- low-density a-InGaZnO4 model with ρ = 5.53 g·cm⁻³, Ga atom (with a share of the trapped electrons; neighbours O at 1.87, 1.92 and 1.93 Å; nearest metal Zn at 2.34 Å; 3.14 Å from the defect) at interstitial H (charge -1; as a hydroxyl; nearest metals In at 2.5 Å, Ga at 2.6 Å, In at 2.8 Å, In at 2.8 Å and Zn at 2.9 Å): LAK ΔSCF on r2SCAN geometries (remark: not checked against measurements; a learned potential made the glass; it may ionize in a larger cell; metals trap two of the electrons, and in HSE06 such forms are almost never as stable as charge +1; without the cell's charged background, about 0.2 eV higher per unit of positive charge) Ga 2p chemical shift in binding energy, referenced to the average of all Ga sites in the defect-free film -0.80 eV
- amorphous phase of In-Ga-Zn-O with 2:3:1 cation stoichiometry, Ga atom (with a share of the trapped electrons; neighbours O at 1.89, 1.93 and 1.98 Å; nearest metal Ga at 2.59 Å; 1.46 Å from the defect) at an O vacancy (charge 0; the missing O was bonded to 1 In and 2 Ga; nearest metals Ga at 1.5 Å, Ga at 1.5 Å, In at 2.3 Å, Ga at 2.7 Å and Ga at 3.5 Å): HSE06 ΔSCF on r2SCAN geometries (remark: not checked against measurements; a learned potential made the glass) Ga 2p chemical shift in binding energy, referenced to the average of all Ga sites in the defect-free film -0.13 eV
- amorphous In-Ga-Zn oxide (In:Ga:Zn = 1:2:1), Ga atom (with a share of the trapped electrons; neighbours O at 1.86, 1.87 and 1.87 Å; nearest metal Ga at 2.58 Å; 1.6 Å from the defect) at an O vacancy (charge 0; the missing O was bonded to 2 Ga and 1 Zn; nearest metals Ga at 1.5 Å, Ga at 1.6 Å, Zn at 2.1 Å, Zn at 3.4 Å and Ga at 3.5 Å): r2SCAN ΔSCF (remark: not checked against measurements; a learned potential made the glass) Ga 2p chemical shift in binding energy, referenced to the average of all Ga sites in the defect-free film -0.41 eV
- monoclinic Ga2O3, Ge_Ga, charge +1, on the Ga site with 4 O at 1.84 to 1.87 Å, atom: Ga with 4 O at 1.83 to 1.88 Å, 3.1 Å from the defect: r2SCAN ΔSCF (remark: such values missed their lab check, which had only other elements) ΔE_B(Ga 2p) relative to the same site in the perfect lattice 0.51 eV, Ga 2p XPS chemical shift vs. the mean of all gallium sites in the defect-free crystal 0.56 eV, Ga 2p initial-state CLS vs. the equivalent site in defect-free bulk 0.51 eV, final-state contribution to the Ga 2p core-level shift relative to the same site in the perfect crystal 0.00 eV
- amorphous phase of In-Ga-Zn-O with 2:1:1 cation stoichiometry, Ga atom (with a share of the trapped electrons; neighbours O at 1.88, 1.89 and 1.99 Å; nearest metal In at 2.80 Å; 1.66 Å from the defect) at an O vacancy (charge 0; the missing O was bonded to 2 In, 1 Ga and 1 Zn; nearest metals Ga at 1.7 Å, In at 2.0 Å, In at 2.2 Å, Zn at 2.2 Å and Zn at 3.1 Å): HSE06 ΔSCF on r2SCAN geometries (remark: not checked against measurements; a learned potential made the glass; it may ionize in a larger cell) Ga 2p chemical shift in binding energy, referenced to the average of all Ga sites in the defect-free film -0.37 eV
- amorphous phase of In-Ga-Zn-O with 1:3:6 cation stoichiometry, Ga atom (neighbours O at 1.84, 1.90 and 1.91 Å; H at 1.56 Å; nearest metal Zn at 2.91 Å; 1.56 Å from the defect) at an O vacancy holding one H (charge +1; as H on metal; the missing O was bonded to 1 In, 1 Ga and 1 Zn; nearest metals Ga at 2.0 Å, Zn at 2.3 Å, In at 2.7 Å, Zn at 3.3 Å and Zn at 3.5 Å): LAK ΔSCF on r2SCAN geometries (remark: not checked against measurements; a learned potential made the glass; includes a lasting rearrangement of the glass; without the cell's charged background, about 0.2 eV higher per unit of positive charge) Ga 2p chemical shift in binding energy, referenced to the average of all Ga sites in the defect-free film 0.22 eV
- amorphous phase of In-Ga-Zn-O with 3:1:1 cation stoichiometry, Ga atom (with a share of the trapped electrons; neighbours O at 1.78, 1.92 and 2.02 Å; nearest metal Ga at 2.34 Å; 3.4 Å from the defect) at interstitial H (charge -1; as a hydroxyl; nearest metals Ga at 2.5 Å, In at 2.7 Å, In at 3.0 Å, In at 3.0 Å and In at 3.3 Å): LAK ΔSCF on r2SCAN geometries (remark: not checked against measurements; a learned potential made the glass; it may ionize in a larger cell; metals trap two of the electrons, and in HSE06 such forms are almost never as stable as charge +1; includes a lasting rearrangement of the glass; without the cell's charged background, about 0.2 eV higher per unit of positive charge) Ga 2p chemical shift in binding energy, referenced to the average of all Ga sites in the defect-free film -0.94 eV
- a-Al2O3/β-Ga2O3(-201), Ga atom (bonded to 4 O at 1.83 to 1.87 Å; 5.2 Å into the β-Ga2O3 from the interface) in a stack: PBEsol ΔSCF on HSE06 geometries (remark: atoms' shifts narrowly missed their lab check; one small model of the interface; the glass has partly ordered) Ga 2p XPS chemical shift from the mean line in the interior of the β-Ga2O3 layer -0.08 eV, initial-state part of the Ga 2p shift (relative to the mean line inside the β-Ga2O3) 0.05 eV, final-state (screening) part of the Ga 2p shift (relative to the mean line inside the β-Ga2O3) -0.13 eV
- ZB GaAs, Mg_Ga, charge -1, atom: Ga with 4 As at 2.42 to 2.47 Å, 4.0 Å from the defect: PBEsol ΔSCF on r2SCAN geometries (remark: such values missed their lab check, which had only other elements; one k-point can split like atoms by about 0.3 eV) Ga 2p core-level binding energy shift from the defect-free crystal -0.25 eV
- amorphous phase of In-Ga-Zn-O with 1:3:2 cation stoichiometry, Ga atom (neighbours O at 1.83, 1.84 and 1.84 Å; H at 1.57 Å; nearest metal Ga at 3.07 Å; 1.57 Å from the defect) at an O vacancy holding two H (charge +2; as one H on metal and a hydroxyl; the missing O was bonded to 2 Ga and 1 Zn; nearest metals Ga at 1.7 Å, Zn at 1.9 Å, Ga at 2.5 Å, Ga at 3.1 Å and In at 3.5 Å): r2SCAN ΔSCF (remark: not checked against measurements; a learned potential made the glass; without the cell's charged background, about 0.2 eV higher per unit of positive charge) Ga 2p chemical shift in binding energy, referenced to the average of all Ga sites in the defect-free film -0.19 eV
- SiO2 on polar-face GaN, Ga atom (bonded to 4 N at 1.94 to 1.97 Å; 4.9 Å from the defect's centre; 5.9 Å into the GaN from the interface at the Ga face (0001) of GaN) at interstitial H (charge -1; 5.2 Å into the GaN from the interface at the Ga face (0001) of GaN) in a stack: r2SCAN ΔSCF on HSE06 geometries (remark: atoms' shifts narrowly missed their lab check; one small model of the interface) Ga 2p core-level shift relative to the same atom in the defect-free structure -0.30 eV
- wurtzite GaN in P6_3mc, no. 186, (Mg_Ga–v_N) defect complex, charge +2, atom: Ga with 3 N at 1.87 Å, 2.3 Å from the defect: HSE06 ΔSCF on r2SCAN geometries (remark: such values missed their lab check, which had only other elements) Ga 2p core-level binding energy shift from the defect-free crystal 1.77 eV